With RS-DDH, we obtain for a Te_{V} center in lutetium orthovanadate (C2/c) (substituted fraction x = 1/4) a calculated gap between filled and empty levels of 1.966 eV, a net spin moment of the cell of 1 μB and a largest spin moment on one atom of 0.216 μB.

With HSEsol, we obtain for Hg₁₀SSeTe₈ (P1) a calculated gap between filled and empty levels of 0.047 eV.

With LDA, we obtain for a N_{As} center (site 4 of 4) in Ga₇PAs₄Sb₂ (Imm2) (substituted fraction x = 1/8) a calculated gap between filled and empty levels of 0.000 eV.

With GGA-PBEsol, we obtain for a Ge_{Ga} center in SC16 gallium arsenide (Pa-3) (12.5% Ge doping) a calculated gap between filled and empty levels of 0.000 eV.

With LDA, we obtain for a Br_{S} center (site 2 of 3) in Sn₂GeS₃Se₃ (P3m1) (substituted fraction x = 1/12) a calculated gap between filled and empty levels of 0.000 eV.

With PBEsol+U, we obtain for a Co_{Li} center in ilmenite-type lithium niobate (R-3) (12.5% Co doping) a calculated gap between filled and empty levels of 0.588 eV.

Calculations on Mo substituting for Zn in chalcopyrite ZnSiP2 (I-42d) (1 in 8) with GGA-PBEsol yield a calculated gap between filled and empty levels of 0.255 eV.

Calculations on Hf₄S₂Se₅Te (Pm) with HSE06+D3(BJ) yield a calculated gap between filled and empty levels of 0.432 eV.

With HSE, we obtain for In₇As₅Sb₂ (Cm) a calculated gap between filled and empty levels of 0.000 eV.

Calculations on a Ga_{Sn} center in thallium tin trichloride (P-1) (substituted fraction x = 1/6) with HSE yield a calculated gap between filled and empty levels of 1.378 eV, a net spin moment of the cell of 1 μB and a largest spin moment on one atom of 0.330 μB.

Calculations on a neutral Hf_{Al} center in HfAuAl (F-43m) (simulation box of 48 atoms) with DD-RSH-CAM (remark: doubtful) yield a calculated gap between filled and empty levels of 0.188 eV.

With SCAN+rVV10, we obtain for a neutral Cdᵢ center in CdHg₂S₂Se (C2) (simulation box of 24 atoms) a calculated gap between filled and empty levels of 0.170 eV.

With HSE06+D3(BJ), we obtain for a Te_{Se} center (3-fold site) in Bi₁₀Se₃ (R-3m) (substituted fraction x = 1/12) a calculated gap between filled and empty levels of 0.000 eV.

With HSE, we obtain for Mg substituting for In (next to 3 P and 1 Sb) in In3Al3P5Sb (Pm) (1 in 6) a calculated gap between filled and empty levels of 0.000 eV.

With GGA-PBEsol, we obtain for a Co_{Ga} center in Ga₂S₂Te (I4₁md) (substituted fraction x = 1/16) a calculated gap between filled and empty levels of 0.180 eV.

With r2SCAN+SOC, we obtain for a Cd_{In} center (site 1 of 2) in In₂Al₄N₅As (P3m1) (substituted fraction x = 1/6) a calculated gap between filled and empty levels of 0.000 eV.

With HISS, we obtain for MnI4 (P-1) (remark: doubtful: the k-mesh, or the interpolation on it, may be too coarse) a calculated gap between filled and empty levels of 0.189 eV.

Calculations on a Zn_{Ag} center in stannite Ag₂CdGeSe₄ (substituted fraction x = 1/8) with rev-vdW-DF2 yield a calculated gap between filled and empty levels of 0.000 eV.

Calculations on a neutral V_{Si} center (site 4 of 6) in Si₃Ge₂Sn (P1) (simulation box of 48 atoms) with HSE yield a calculated gap between filled and empty levels of 0.000 eV.

With HSE, we obtain for a neutral V_{Cu} center in Ba₂UCu₂S₅ (C2/m) (simulation box of 30 atoms) a calculated gap between filled and empty levels of 0.510 eV, a net spin moment of the cell of 5 μB and a largest spin moment on one atom of 1.807 μB.

Calculations on In₃Ga₄AsSb₆ (Cm) with HSE yield a calculated gap between filled and empty levels of 0.024 eV.

With LDA, we obtain for In3Ga3B2As8 (Pm) a calculated gap between filled and empty levels of 0.000 eV.

Calculations on a Mn_{Cu} center in CuSbTe (Pnma) (substituted fraction x = 1/8) with GGA-PBEsol (remark: doubtful: the moment doesn't fit the electron count, so bands are partly filled on this k-mesh) yield a calculated gap between filled and empty levels of 0.000 eV.

Calculations on a neutral Fᵢ center in Al₄N₃P (Pm) (simulation box of 32 atoms) with r2SCAN+D3(BJ)-ATM yield a calculated gap between filled and empty levels of 0.000 eV.